## hydroxylated (101) face of α-cristobalite SiO2 with 4.9 OH nm⁻² present as single silanols, band of the O-H stretch of OH bonded to Si (2 modes per cell) at the reacting site after the step Hf-O-H* + HfCl4 → Hf-O-HfCl3* + HCl (earlier: HfCl4 binds at O-H and loses Cl as HCl, then H2O replaces the grafted group's Cl with OH, releasing HCl (three times)), 1.6 nm² cell
rev-vdW-DF2 results
remark: the product may have lower forms
mean length of the stretching bonds: 0.974 Å

## AlN (wurtzite), Mg content 16.7% and Si content 16.7% of cation sites, (0001) film at -2% biaxial strain, one quasi-random Al32Mg8Si8N48 cell, uniform polarization reversal through the layered hexagonal structure
GGA-PBEsol results
remark: the same calculation in r2SCAN+rVV10 missed its lab check; real films switch at far lower fields
intrinsic coercive field from the path's steepest slope (forward): 43.6 MV/cm
intrinsic coercive field from the path's steepest slope (backward): 44.1 MV/cm

## non-crystalline In-Ga oxide of metal composition In:Ga = 1:1, In atom (bonded to 6 O; 3.47 Å from the defect) at an O vacancy holding one H (charge -1; as H on metal; the missing O was bonded to 1 In and 2 Ga; nearest metals Ga at 2.0 Å, Ga at 2.2 Å, In at 2.3 Å, In at 2.8 Å and In at 3.5 Å)
HSE06 on r2SCAN geometries results
remark: such values missed their lab check, which had only other elements; a learned potential made the glass; metals trap two of the electrons, and in HSE06 such forms are almost never as stable as charge +1; includes a lasting rearrangement of the glass
quadrupole coupling C_Q of ¹¹⁵In: -232 MHz

## the gas-phase protolysis MoO2BrI + HI → MoO2I2 + HBr
transition-state theory with Eckart tunneling on ωB97M-V//ωB97X-D3(BJ) results
remark: this method missed its lab check on rates
log10 of the rate constant in cm³ molecule⁻¹ s⁻¹ (100 °C, high-pressure limit): -22.7
log10 of the rate constant in cm³ molecule⁻¹ s⁻¹ (200 °C, high-pressure limit): -20.8
log10 of the rate constant in cm³ molecule⁻¹ s⁻¹ (300 °C, high-pressure limit): -19.5
log10 of the rate constant in cm³ molecule⁻¹ s⁻¹ (400 °C, high-pressure limit): -18.6

## supported Sn_2 cluster on θ-TaN(0001) terminated by a complete NH layer at the next N positions, lowest form found, unreacted with the surface
RPBE results
remark: the same calculation in r2SCAN+rVV10 missed its lab check; an idealized termination
binding energy per atom against isolated adatoms (positive if bound): -0.42 eV
energy to detach one atom as an isolated adatom: -0.84 eV
binding energy per atom against free atoms (positive if bound): 1.40 eV

## monolayer MoS2, with one top S in 16 missing, etch step CH3F(g) → CH3 (near the surface, with no covalent bond to it) + F (on 2 Mo) (CH3F breaking its C-F bond), 1.40 nm² cell
transition-state theory on rev-vdW-DF2//r2SCAN+rVV10 results
remark: not checked against measurements; its electronic state is in doubt
log10 of the rate of crossing the barrier in s⁻¹ (from the gas at 1 Torr, per free site, 25 °C): -8.2
log10 of the rate of crossing the barrier in s⁻¹ (from the gas at 1 Torr, per free site, 250 °C): -3.3
log10 of the rate of crossing the barrier in s⁻¹ (from the gas at 1 Torr, per free site, 600 °C): -0.4
log10 of the rate constant of crossing the barrier in s⁻¹ (from the adsorbed state, 25 °C): -2.4
log10 of the rate constant of crossing the barrier in s⁻¹ (from the adsorbed state, 250 °C): 3.6

## subsurface O_i in PtSi(011) (Si termination), axes b < a < c, the most weakly bound atom of an adsorbed layer of 5.1 O atoms/nm² (4 per cell), with the others left on the surface, most stable site 2.37 to 4.73 Å deep
rev-vdW-DF2 results
remark: the layer reconstructs the surface, and other reconstructions may be lower; a host atom moved far off its site
height of O above the clean surface's top atoms: -4.57 Å
distance from O to the nearest Si: 1.77 Å
distance from O to the nearest other O of the layer: 6.37 Å
Bader charge of O: -1.61 e

## Sr-doped t-Hf0.5Zr0.5O2 (P42/nmc) with 3.12% cation substitution, 1.56% charge-compensating and 3.12% uncompensated O vacancies per O site, stress-free, one quasi-random Zr16Hf15SrO61 cell
LDA results
remark: the same calculation in r2SCAN+rVV10 missed its lab check; the tetragonal cell is distorted, and is tetragonal only on average
mean static permittivity (at fixed strain): 33.1
lowest principal static permittivity (at fixed strain): 27.5
middle principal static permittivity (at fixed strain): 34.0
highest principal static permittivity (at fixed strain): 37.8

## monoclinic zirconia (P21/c, No. 14), C–Nb defect pair (C_O–Nb_Zr), charge -2, spin 1/2, on the O site with 4 Zr at a mean 2.21 Å, about C1 symmetry, nucleus: C with 1 Nb at 2.02 Å and 3 Zr at 2.15 to 2.21 Å, part of the defect, 2.02 Å from the atom with the most spin
r2SCAN on HSE06 geometries results
remark: in a test radical the isotropic part was over 25% off the all-electron value
isotropic ¹³C hyperfine coupling a: -13.1 MHz
axial ¹³C hyperfine coupling b (A∥ = a + 2b): 2.92 MHz

## α-germanium selenide (Pnma, No. 62), vanadium substituting for Ge
r2SCAN+rVV10 with HSE06 band edges results
remark: less sure for a partly filled d or f shell; a charge may not be stable; this method missed its lab check
transition level above valence band (0/-1): 1.34 eV
transition level below conduction band (0/-1): 0.02 eV
transition level above valence band (-1/-2): 1.34 eV
transition level below conduction band (-1/-2): 0.01 eV

## Si-H bond cleavage in Si(CH3)3-H, a cluster model of H-rich SiC or SiCO, by aqueous OH⁻, 3 further explicit waters, etchant at 1 mol/L, associative path
ωB97M-V/C-PCM//B3LYP-D4 results
remark: this method missed its lab check; the change with temperature is unreliable
log10 of the Eyring rate per bond in s⁻¹ (80 °C, 1 mol/L of etchant): -1.3

## gallium nitride (GaN), Fe–N defect pair (Fe_Ga–N_i), charge -1, spin 3/2, about Cs symmetry, nucleus: Ga with 4 N at 1.91 to 1.98 Å, 3.24 Å from the atom with the most spin, mean of 2 alike
DD-PBE0 on HSE06 geometries results
quadrupole coupling eQVzz/h of ⁶⁹Ga: -13.2 MHz
net spin on the atom (in its Voronoi cell): 0.005 electrons